Simulation summary

[LDA] AlRuZrMg (No. 216): density of states within about 0.2 eV of the Fermi energy = 0.737 states/eV per atom, mean Fermi speed = 3.441 10⁵ m/s